{"compound": "LaSc(AsO₄)₂", "space_group": "#164", "method": "r²SCAN", "heat of formation [eV per atom]": -2.46}
{"compound": "BaGeAs2", "space_group": "C2/c", "method": "r²SCAN+rVV10", "heat of formation [eV per atom]": -0.75}
{"compound": "ScMg₄Au₅", "space_group": "#123", "method": "r²SCAN", "heat of formation [eV per atom]": -0.67}
{"compound": "BaPu₂Cl₈", "space_group": "#8", "method": "r²SCAN+U", "heat of formation [eV per atom]": -2.58}